Calculated properties

crystal; system; functional; remark; result
amorphous gallium zinc oxide with an atomic Ga:Zn ratio of 1:2; "Zn atom (bonded to 4 O; 3.35 Å from the defect) at an O vacancy (charge 0; the missing O was bonded to 1 Ga and 3 Zn; nearest metals Zn at 1.5 Å, Ga at 1.7 Å, Zn at 2.2 Å, Zn at 2.2 Å and Zn at 3.3 Å)"; HSE06 on r²SCAN geometries; "such values missed their lab check; a learned potential made the glass"; ⁶⁷Zn quadrupolar coupling constant C_Q -20.1 MHz
amorphous In-Ga-Zn oxide (In:Ga:Zn = 5:1:6); "Zn atom (bonded to 5 O; to 4 O without the defect; 3.78 Å from the defect) at interstitial H (charge -1; as H on metal; nearest metals Zn at 1.6 Å, In at 2.6 Å, Zn at 2.7 Å, Ga at 3.1 Å and Zn at 3.1 Å)"; HSE06 on r²SCAN geometries; "such values missed their lab check; a learned potential made the glass; usually not the lowest form at this charge; includes a lasting rearrangement of the glass"; ⁶⁷Zn quadrupolar coupling constant C_Q -14.8 MHz
amorphous indium zinc oxide with an atomic In:Zn ratio of 1:5; "Zn atom (bonded to 4 O; 3.51 Å from the defect) at an O vacancy holding one H (charge -1; as H on metal; the missing O was bonded to 1 In and 3 Zn; nearest metals Zn at 1.9 Å, Zn at 2.0 Å, Zn at 2.1 Å, In at 2.6 Å and Zn at 3.1 Å)"; DFT-r2SCAN; "such values missed their lab check; a learned potential made the glass; metals trap two of the electrons, and in HSE06 such forms are almost never as stable as charge +1"; "⁶⁷Zn quadrupolar coupling constant C_Q 19.0 MHz; electric field gradient asymmetry parameter 0.58"
amorphous indium zinc oxide with an atomic In:Zn ratio of 1:3; "Zn atom (bonded to 4 O; 3.27 Å from the defect) at an O vacancy (charge +2; the missing O was bonded to 4 Zn; nearest metals Zn at 1.8 Å, Zn at 1.9 Å, Zn at 2.0 Å, Zn at 2.1 Å and Zn at 3.0 Å)"; DFT-r2SCAN; "such values missed their lab check; a learned potential made the glass; the sign means little, as η is near 1"; "⁶⁷Zn quadrupolar coupling constant C_Q -8.6 MHz; electric field gradient asymmetry parameter 0.91"
a-In–Ga–Zn–O with cation ratio In:Ga:Zn = 1:1:2; "Zn atom (bonded to 4 O; 3.49 Å from the defect) at an O vacancy holding two H (charge +2; as one H on metal and a hydroxyl; the missing O was bonded to 2 In and 2 Zn; nearest metals Zn at 1.9 Å, In at 2.2 Å, In at 2.5 Å, Zn at 2.6 Å and Ga at 3.3 Å)"; LAK on r²SCAN geometries; "such values missed their lab check; a learned potential made the glass"; ⁶⁷Zn quadrupolar coupling constant C_Q -19.9 MHz
amorphous indium zinc oxide with an atomic In:Zn ratio of 1:2; "Zn atom (bonded to 5 O; 3.63 Å from the defect) at interstitial H (charge +1; as a hydroxyl; nearest metals Zn at 2.5 Å, In at 2.6 Å, Zn at 2.6 Å, Zn at 2.6 Å and In at 3.0 Å)"; LAK on r²SCAN geometries; "such values missed their lab check; a learned potential made the glass; includes a lasting rearrangement of the glass; the sign means little, as η is near 1"; ⁶⁷Zn quadrupolar coupling constant C_Q -12.6 MHz
amorphous gallium zinc oxide with an atomic Ga:Zn ratio of 1:1; "Zn atom (bonded to 4 O; 3.49 Å from the defect) at an O vacancy holding one H (charge +1; as H on metal; the missing O was bonded to 2 Ga and 1 Zn; nearest metals Ga at 1.6 Å, Ga at 2.0 Å, Zn at 2.5 Å, Zn at 3.1 Å and Zn at 3.3 Å)"; HSE06 on r²SCAN geometries; "such values missed their lab check; a learned potential made the glass; the sign means little, as η is near 1"; ⁶⁷Zn quadrupolar coupling constant C_Q -19.1 MHz
a-In–Ga–Zn–O with cation ratio In:Ga:Zn = 1:3:6; "Zn atom (bonded to 5 O; 3.44 Å from the defect) at interstitial H (charge -1; as H on metal; nearest metals Zn at 1.6 Å, In at 2.2 Å, Zn at 2.6 Å, Ga at 2.7 Å and Ga at 3.1 Å)"; LAK on r²SCAN geometries; "such values missed their lab check; a learned potential made the glass; usually not the lowest form at this charge; includes a lasting rearrangement of the glass"; ⁶⁷Zn quadrupolar coupling constant C_Q 12.8 MHz
a-In–Ga–Zn–O with cation ratio In:Ga:Zn = 2:1:3; "Zn atom (bonded to 4 O; 3.83 Å from the defect) at an O vacancy (charge 0; the missing O was bonded to 1 In and 2 Zn; nearest metals Zn at 1.2 Å, In at 1.8 Å, Zn at 2.5 Å, Zn at 3.3 Å and Zn at 3.3 Å)"; DFT-r2SCAN; "such values missed their lab check; a learned potential made the glass"; "⁶⁷Zn quadrupolar coupling constant C_Q 25.0 MHz; electric field gradient asymmetry parameter 0.55"
amorphous gallium zinc oxide with an atomic Ga:Zn ratio of 1:5; Zn atom (bonded to 4 O at 1.94 to 2.01 Å), defect-free, quenched sample 3; LAK on r²SCAN geometries; "such values missed their lab check; a learned potential made the glass"; ⁶⁷Zn quadrupolar coupling constant C_Q -9.5 MHz
amorphous indium zinc oxide with an atomic In:Zn ratio of 1:1; "Zn atom (neighbours O at 1.90, 1.92 and 2.01 Å; H at 1.66 Å; nearest metal Zn at 2.98 Å; 1.66 Å from the defect) at an O vacancy holding two H (charge +2; as one H on metal and a hydroxyl; the missing O was bonded to 3 In and 1 Zn; nearest metals Zn at 1.8 Å, In at 2.2 Å, In at 2.3 Å, In at 2.8 Å and In at 3.0 Å)"; LAK on r²SCAN geometries; "such values missed their lab check; a learned potential made the glass; the sign means little, as η is near 1"; "⁶⁷Zn quadrupolar coupling constant C_Q 17.4 MHz; electric field gradient asymmetry parameter 0.93"
a-In–Ga–Zn–O with cation ratio In:Ga:Zn = 2:1:1; "Zn atom (bonded to 4 O and 1 H; to 4 O without the defect; 2.07 Å from the defect) at an O vacancy holding one H (charge -1; as H on metal; the missing O was bonded to 1 Ga and 2 Zn; nearest metals Zn at 1.6 Å, Ga at 1.6 Å, Zn at 2.6 Å, Zn at 2.7 Å and Zn at 3.4 Å)"; LAK on r²SCAN geometries; "such values missed their lab check; a learned potential made the glass; it may ionize in a larger cell; metals trap two of the electrons, and in HSE06 such forms are almost never as stable as charge +1; the sign means little, as η is near 1"; ⁶⁷Zn quadrupolar coupling constant C_Q 17.1 MHz
amorphous gallium zinc oxide with an atomic Ga:Zn ratio of 2:1; "Zn atom (with a share of the trapped electrons; neighbours O at 1.91 and 1.96 Å; nearest metal Ga at 2.32 Å; 1.83 Å from the defect) at an O vacancy holding one H (charge -1; as H on metal; the missing O was bonded to 2 Ga and 1 Zn; nearest metals Ga at 1.4 Å, Zn at 1.8 Å, Ga at 2.2 Å, Ga at 3.1 Å and Ga at 3.2 Å)"; HSE06 on r²SCAN geometries; "such values missed their lab check; a learned potential made the glass; metals trap two of the electrons"; "⁶⁷Zn quadrupolar coupling constant C_Q 45.3 MHz; electric field gradient asymmetry parameter 0.57"
InGaZnO4 (amorphous, low density, 5.53 g/cm³); "Zn atom (bonded to 4 O; 2.74 Å from the defect) at interstitial H (charge +1; as a hydroxyl; nearest metals Ga at 2.3 Å, Zn at 2.3 Å, Zn at 2.7 Å, Ga at 2.8 Å and In at 3.0 Å)"; DFT-r2SCAN; "such values missed their lab check; a learned potential made the glass; the sign means little, as η is near 1"; "⁶⁷Zn quadrupolar coupling constant C_Q -13.5 MHz; electric field gradient asymmetry parameter 0.97"